Calculated properties

single O2 molecule in an interstitial position in amorphous InGaZnO4 cooled from the melt at 3 K/ps, site beside a cavity, triplet O2 when q = 0, no metal–O bond at either end / HISS (remark: a learned potential made the glass; not checked against measurements, and a related check on crystals missed; one site in one model; includes a lasting rearrangement of the glass) / defect correlation energy U_eff 0.29 eV